Calculated properties

Compound & Symmetry & System & Method & Remark & Top optical phonon [cm⁻¹] \\
\hline
Ti3Cu4 & I4/mmm & +2% biaxial (001) strain at constant perpendicular cell length & r2SCAN & without LO-TO splitting & 305 \\
LiCdPSe4 & I-4 & - & BEEF-vdW & without LO-TO splitting & 408 \\
ScInY2N4 & C2/m & - & PBEsol & without LO-TO splitting & 569 \\
ordered Cd0.25Zn0.75Te & P3m1 & - & PBEsol & without LO-TO splitting & 192 \\
Ag4Cd & Immm & fixed Ag4Zn cell & PET-MAD-S 1.6 (machine-learned potential) & without LO-TO splitting & 172 \\
Hf2PtS6 & P-3m1 & +2% uniaxial strain along [11-20] & r2SCAN+D3(BJ) & without LO-TO splitting & 337 \\
PbAg2S2 & P-3m1 & fixed BaAg2S2 cell & LDA & without LO-TO splitting & 235 \\
Ta2HfSi2C5 & P3m1 & - & PET-MAD-S 1.6 (machine-learned potential) & without LO-TO splitting & 818 \\
Ru2CuZn & P4mm & - & r2SCAN+rVV10 & without LO-TO splitting & 285 \\
LaSe2 & C2/m & - & HSE12 & without LO-TO splitting & 251 \\
Zr2Co & I4/mmm & - & r2SCAN & without LO-TO splitting & 228 \\
La4PAsSb2 & P2/m & - & PET-OMat-S (machine-learned potential) & without LO-TO splitting & 199 \\
MgCo5 & P-62m & - & HSE06 & doubtful: the run may have ended in a false, metastable or unconverged electronic or spin state; without LO-TO splitting & 317 \\
Ir3Co & Pm-3m & - & LDA & without LO-TO splitting & 206 \\
PdRh2Zn & I-4m2 & - & PBEsol & without LO-TO splitting & 243 \\
BaCaAg2As2 & P-3m1 & ε_biax = -1% in the (11-20) plane & PET-MAD-S 1.6 (machine-learned potential) & without LO-TO splitting & 199 \\